1. bare Cu(111), reaction Ru(dmpd)2 → C14H21Ru* + H* (by C-H scission; Ru(dmpd)2 = bis(2,4-dimethylpentadienyl)ruthenium) at a full inhibitor layer of butanethiol (bound by BuSH → C4H9S* + ½ H2; 6.1 per nm²), less one molecule per cell,, 1.48 nm² cell: r2SCAN+rVV10 (remark: a surface atom is drawn up, over an unknown barrier; an unconfirmed saddle) transition-state C–H distance (reacting atoms) 1.66 Å, transition-state H–Cu distance (reacting atoms) 1.52 Å, transition-state C–Cu distance (reacting atoms) 2.20 Å
2. OH-terminated amorphous HfO2 (6.7 OH nm⁻²), reaction O-[C6H12BO2]* + Hf(NMe2)4 → O-Hf(NMe2)3* + [C6H12BO2]NMe2 (Hf(NMe2)4 = tetrakis(dimethylamido)hafnium) at a full inhibitor layer of pinacolborane (bound by HBpin + H* → BC6H12O2* + H2; 3.3 per nm²), less one molecule per cell,, 10 Pa gas pressure, 1.19 nm² cell: transition-state theory on rev-vdW-DF2//r2SCAN+rVV10 (remark: not checked against measurements; from a constrained structure, not a true saddle; one patch of a glass that a learned potential made; the true top may be higher; with estimated vibrations) log10 of the net turnover frequency in s⁻¹ at 150 °C, neglecting competing reactions -20.3, log10 of the net turnover frequency in s⁻¹ at 250 °C, neglecting competing reactions -17.9, log10 of the net turnover frequency in s⁻¹ at 350 °C, neglecting competing reactions -16.3
3. clean W(110), reaction LaCp3 → C15H14La* + H* (by C-H scission; LaCp3 = tris(cyclopentadienyl)lanthanum) at a full inhibitor layer of (dimethylamino)trimethylsilane (bound by SiMe3(NMe2) → SiC5H14N* + ½ H2; 2.0 per nm²), less one molecule per cell,, supercell area of 1.48 nm²: rev-vdW-DF2//r2SCAN+rVV10 (remark: not checked against measurements; a higher saddle may lie on the way; an unconfirmed saddle) ΔE‡ relative to the separated reactants -1.73 eV, ΔE‡ (from the adsorbed state) 0.53 eV, change in transition-state energy on inhibition, inhibited minus uninhibited, most favourable site on each surface 1.23 eV
4. clean Pt(111), reaction Hf(NMe2)4 → C8H23HfN4* + H* (by C-H scission; Hf(NMe2)4 = tetrakis(dimethylamido)hafnium) at a full inhibitor layer of butylphosphonic acid (bound by BuPO3H2 → PC4H10O3* + ½ H2; 4.8 per nm²), supercell area of 1.67 nm²: r2SCAN+rVV10 (remark: not checked against measurements; from a constrained structure, not a true saddle; its electronic state is in doubt; other bonds change too) ΔE‡ relative to the separated reactants 4.83 eV, ΔE‡ (from the adsorbed state) 6.02 eV, change in transition-state energy on inhibition, inhibited minus uninhibited, most favourable site on each surface 8.35 eV
5. clean Ru(0001), reaction Ru(tmm)(CO)3 → Ru(tmm)(CO)2* + CO* (Ru(tmm)(CO)3 = tricarbonyl(trimethylenemethane)ruthenium) at a full inhibitor layer of butanoic acid (bound by nPrCOOH → C4H7O2* + ½ H2; 6.3 per nm²), supercell area of 1.57 nm²: optB88-vdW//r2SCAN+rVV10 (remark: not checked against measurements; a surface atom is drawn up, over an unknown barrier; the inhibitors move aside, over an unknown barrier; the top may be a constrained point on the way into the layer) ΔE‡ relative to the separated reactants 6.34 eV, change in transition-state energy on inhibition, inhibited minus uninhibited, most favourable site on each surface 9.49 eV
6. Mo(110) with a (2×1) overlayer of 0.5 ML O in threefold hollow sites, reaction MoO2Cl2 → MoOCl2* + O*, supercell area of 1.12 nm²: r2SCAN+rVV10 (remark: this method missed its lab check on barriers; a higher saddle may lie on the way) ΔE‡ relative to the separated reactants -2.19 eV
7. bare TiN(100), reaction GaMe3 → C3H8Ga* + H* (by C-H scission, on the surface's metal atoms; GaMe3 = trimethylgallium) at a full inhibitor layer of aniline (bound by aniline → C6H6N* + ½ H2; 4.5 per nm²), 1.78 nm² cell, gas at 10 Pa: transition-state theory on rev-vdW-DF2//r2SCAN+rVV10 (remark: not checked against measurements; from a constrained structure, not a true saddle; with estimated vibrations) Arrhenius activation energy at 250 °C, relative to the adsorbed state 1.90 eV, base-10 logarithm of the unimolecular rate constant from the adsorbed state in s⁻¹ at 250 °C -8.4, log10 of the probability of reaction per gas-surface collision at 250 °C -22.0
8. hydroxylated rutile SnO2(110), with 4.7 terminal OH and 4.7 bridging OH per nm², reaction O-H* + HfCl4 → O-HfCl3* + HCl at a full inhibitor layer of (dimethylamino)trimethylsilane (bound by SiMe3(NMe2) + H* → SiC3H9* + C2H7N; 2.3 per nm²), less one molecule per cell,, 1.29 nm² cell: optB88-vdW//r2SCAN+rVV10 (remark: not checked against measurements; an unconfirmed saddle; sensitive to the slab's thickness) ΔE‡ relative to the separated reactants -0.95 eV, ΔE‡ (from the adsorbed state) 0.74 eV, change in transition-state energy on inhibition, inhibited minus uninhibited, most favourable site on each surface -0.07 eV
9. Si(100)-(2×1), with one OH and one H on each dimer, and every OH on the same side of the row, reaction O-[C3H9Si]* + Hf(NMe2)4 → O-Hf(NMe2)3* + [C3H9Si]NMe2 (Hf(NMe2)4 = tetrakis(dimethylamido)hafnium) at a full inhibitor layer of (dimethylamino)trimethylsilane (bound by SiMe3(NMe2) + H* → SiC3H9* + C2H7N; 3.4 per nm²), 1.18 nm² cell: rev-vdW-DF2//r2SCAN+rVV10 (remark: not checked against measurements; from a constrained structure, not a true saddle) ΔE‡ relative to the separated reactants 3.92 eV, ΔE‡ (from the adsorbed state) 4.43 eV
10. amorphous RuO2 film on Ru(0001) bearing 3.8 OH/nm² (model of the native oxide on Ru), reaction O-H* + HfCpCl3 → O-Hf(C5H5)Cl2* + HCl (HfCpCl3 = trichloro(cyclopentadienyl)hafnium), supercell area of 1.57 nm²: r2SCAN+rVV10 (remark: this method missed its lab check on barriers; a higher saddle may lie on the way; a structure isn't fully relaxed; includes a change of the surface's moments; one patch of a glass that a learned potential made; other bonds change too) ΔE‡ (from the adsorbed state) 1.76 eV
11. distorted bare cubic TaN(100) surface, reaction Ru(dmbd)(CO)3 → C9H9O3Ru* + H* (by C-H scission, with the H going to the surface's N; Ru(dmbd)(CO)3 = tricarbonyl(2,3-dimethylbutadiene)ruthenium), supercell area of 1.54 nm²: r2SCAN+rVV10 (remark: a structure isn't fully relaxed; the ideal slab's distortion is peculiar to this cell) bond distance of the new H-N bond in the final state 1.03 Å
12. pristine C54-TiSi2(001), MoO2Cl2 adsorbed on a full inhibitor layer of bis(dimethylamino)dimethylsilane (bound by SiMe2(NMe2)2 → SiC4H12N* + C2H6N*; 1.3 per nm²), less one molecule per cell,, supercell area of 1.57 nm²: r2SCAN+rVV10 (remark: the slab has a lower form) shortest oxygen–silicon distance, from the molecule to the surface 1.80 Å, shortest oxygen–titanium distance, from the molecule to the surface 1.89 Å, shortest molybdenum–silicon distance, from the molecule to the surface 2.35 Å, height of the precursor Mo atom above the topmost heavy atom of the undisturbed layer -1.4 Å, adsorbate net charge from Bader analysis -2.30 e
13. O(0.5 ML, 3-fold hollow, 2×1)/W(110) versus a-SiO2 with 4.1 OH/nm², initial uptake of bis(cyclopentadienyl)ruthenium with no inhibitor, precursor pressure at the surface 10 Pa: transition-state theory on optB88-vdW//r2SCAN+rVV10 (no better than guessing on published processes) (remark: r2SCAN+rVV10 missed its lab check on sticking probabilities; first steps on ideal surfaces, not a film's selectivity; one patch of a glass that a learned potential made; the slab has a lower form; this approach missed its lab check on selectivity; uptake on O-covered W may be too high) log₁₀ of the ratio of uptake rates, O-covered W to SiO2, at 250 °C 8.0, log₁₀ of the ratio of uptake rates, O-covered W to SiO2, at 350 °C 6.0
14. OH-terminated amorphous InGaZnO4 (6.9 OH nm⁻²), RuO4 adsorbed, supercell area of 1.16 nm²: optB88-vdW//r2SCAN+rVV10 (remark: not checked against measurements; one patch of a glass that a learned potential made; the slab has a lower form) energy of molecular adsorption, with negative values meaning bound -0.82 eV
15. amorphous MoO3, OH coverage 4.1 nm⁻² (native MoOx model), tetrakis(dimethylamido)hafnium adsorbed on a full inhibitor layer of butylphosphonic acid (bound by BuPO3H2 + OH* → PC4H10O3* + H2O; 3.4 per nm²), less one molecule per cell,, supercell area of 1.46 nm²: transition-state theory on rev-vdW-DF2//r2SCAN+rVV10 (remark: not checked against measurements; its electronic state is in doubt; may be too low, as electrons probably enter the slab's coarsely sampled conduction band; one patch of a glass that a learned potential made; the reference layer relaxed to a lower form; with estimated vibrations) Arrhenius Ea for molecular desorption at 250 °C 1.45 eV, log10 k_des (k_des in s⁻¹) for desorption of the intact molecule at 150 °C 3.1, log10 k_des (k_des in s⁻¹) for desorption of the intact molecule at 250 °C 6.4, log10 k_des (k_des in s⁻¹) for desorption of the intact molecule at 350 °C 8.6
16. m-ZrO2(-111) hydroxylated with 4.5 bridging OH nm⁻², reaction [C2H5O]* + MoCl5 → Cl* + [C2H5O]MoCl4 at a full inhibitor layer of ethanol (bound by EtOH + OH* → C2H5O* + H2O; 4.5 per nm²), supercell area of 1.33 nm²: rev-vdW-DF2//r2SCAN+rVV10 (remark: not checked against measurements) reaction energy from the separated reactants to the separated products -0.54 eV